DFT results

- hexagonal BaAl2O4 in P63, (0001) surface, ending in BaO over Ba3O3 and, on the other side, ending in 3 Al over AlO3: r²SCAN averaged surface energy E_surf 1.21 J m⁻², energy of occupied surface states above the valence band maximum 0.80 eV, mean tensile surface stress τ (in-plane average) 0.0 N/m
- half-Heusler MnRhSb(100), Rh-terminated, with MnSb beneath and, on the other side, MnSb-terminated, with Rh beneath: r²SCAN averaged surface energy E_surf 1.41 J m⁻², mean tensile surface stress τ (in-plane average) 1.3 N/m
- SrZnBi2(103) in No. 139, Bi-terminated, with Sr beneath and, on the other side, Sr-terminated, with Zn beneath: r2SCAN+rVV10 averaged surface energy E_surf 0.59 J m⁻², mean tensile surface stress τ (in-plane average) 0.4 N/m
- MnFe2AuN(001) in No. 123, MnAu-terminated, with Fe2N beneath and, on the other side, Fe2N-terminated, with MnAu beneath: r²SCAN averaged surface energy E_surf 1.49 J m⁻², mean tensile surface stress τ (in-plane average) 1.5 N/m
- MnGeO4(110) in No. 65, O-terminated, with Ge beneath and, on the other side, O-terminated, with Mn beneath: r2SCAN+U averaged surface energy E_surf 1.32 J m⁻², energy of occupied surface states above the valence band maximum 0.30 eV, mean tensile surface stress τ (in-plane average) 1.8 N/m
- Cu2InAlSe3S(01-1) in No. 1, Cu-terminated, with S beneath and, on the other side, Se-terminated, with In beneath: r²SCAN averaged surface energy E_surf 0.44 J m⁻², mean tensile surface stress τ (in-plane average) -0.1 N/m
- HfFeSi2(001) in No. 71, Si-terminated, with Si and 4 Fe beneath and, on the other side, Hf-terminated, with 2 Si beneath: r²SCAN averaged surface energy E_surf 1.93 J m⁻², mean tensile surface stress τ (in-plane average) 2.0 N/m
- Co2N(101) in No. 58, Co-terminated, with N beneath: r²SCAN averaged surface energy E_surf 1.14 J m⁻², mean tensile surface stress τ (in-plane average) 0.2 N/m
- SrBi3(100) in No. 221, SrBi-terminated, with 2 Bi beneath and, on the other side, terminated by 2 Bi, with SrBi beneath: r2SCAN+rVV10 averaged surface energy E_surf 0.64 J m⁻², mean tensile surface stress τ (in-plane average) 1.3 N/m
- L21 ScPd2In(100), terminated by 2 Pd, with ScIn beneath and, on the other side, ScIn-terminated, with 2 Pd beneath: r²SCAN averaged surface energy E_surf 1.60 J m⁻², mean tensile surface stress τ (in-plane average) 1.9 N/m
- YRh2B2C(001) in No. 139, B-terminated, with 2 Rh beneath and, on the other side, YC-terminated, with B beneath: r²SCAN averaged surface energy E_surf 2.01 J m⁻², mean tensile surface stress τ (in-plane average) 1.4 N/m
- ordered ScMg0.5Zn1.5(0001) in No. 164, Mg-terminated, with Zn beneath and, on the other side, Zn-terminated, with Sc beneath: r²SCAN averaged surface energy E_surf 1.37 J m⁻², mean tensile surface stress τ (in-plane average) 0.3 N/m
- NiAuF(021) in No. 36, F-terminated, with Ni beneath and, on the other side, Au-terminated, with Au and Ni beneath: r²SCAN averaged surface energy E_surf 0.69 J m⁻², mean tensile surface stress τ (in-plane average) 0.7 N/m
- MgPd4Cu3 in P4/mmm, (100) surface, ending in MgPd2Cu over Pd2Cu2 and, on the other side, ending in Pd2Cu2 over MgPd2Cu: r²SCAN averaged surface energy E_surf 1.52 J m⁻², mean tensile surface stress τ (in-plane average) 1.7 N/m
- L21 Cu2MnAl(111), Mn-terminated, with Cu beneath and, on the other side, Cu-terminated, with Al beneath: r²SCAN averaged surface energy E_surf 1.83 J m⁻², mean tensile surface stress τ (in-plane average) 1.3 N/m
- ScSbTe3 in Pnma, (102) surface, ending in Sb (out of SbTe3) over Te, 2 Te (out of SbTe3), Sc and Te and, on the other side, ending in Te over SbTe (out of SbTe3), Te, Sb, Te, Sc, Sc, Te, Sb, 3 Te (out of SbTe3) and Sc: r2SCAN+rVV10 averaged surface energy E_surf 0.30 J m⁻², E_CBM − ESS (lowest unoccupied surface state) 0.58 eV, mean tensile surface stress τ (in-plane average) 0.2 N/m